Computed values

Compound  Space group  System  Theory  Remark  Result
α-Al2O3  R-3c  interstitial W, charge +2, spin 1, about S6 symmetry, nucleus: O with 4 Al at 1.86 to 2.00 Å, 3.3 Å from the atom with the most spin, mean of 6 alike  HSE06 hybrid DFT  -  isotropic hyperfine interaction with the oxygen-17 nucleus 0.45 MHz; ¹⁷O dipolar hyperfine coupling T (A∥ = a_iso + 2T) -0.22 MHz; eQV_zz/h at the ¹⁷O nucleus 2.33 MHz; ηQ 0.24; spin density integrated over the atom's Voronoi cell 0.002 electrons
ferroelectric orthorhombic HfO2  -  aluminum–scandium complex (Al_Hf–Sc_Hf), charge -1, spin 1/2, about C1 symmetry, nucleus: O with 1 Sc at 2.04 Å and 2 Hf at 2.09 to 2.15 Å, 2.81 Å from the atom with the most spin  DD-PBE0 on HSE06 geometries  this charge is never the stable one; the electron may be partly the host's own  isotropic hyperfine interaction with the oxygen-17 nucleus -7.33 MHz; ¹⁷O dipolar hyperfine coupling T (A∥ = a_iso + 2T) -6.19 MHz; eQV_zz/h at the ¹⁷O nucleus 1.55 MHz; spin density integrated over the atom's Voronoi cell 0.035 electrons